DFT results

| formula | symmetry | functional | average bond length from Sb to its 9 closest atoms [angstrom] |
|---|---|---|---|
| Y2Zr2PbSb | Imma | DFT (r2SCAN) | 3.133 |